{"formula": "NbCoPb", "sg": "F-43m", "xc": "GGA-PBEsol", "electron effective mass [electron masses]": 1.35}
{"formula": "Janus SnSSe", "sg": "P3m1", "case": "two-dimensional structure, 2-layer", "xc": "PBEsol+D3(BJ)", "electron effective mass [electron masses]": 0.32}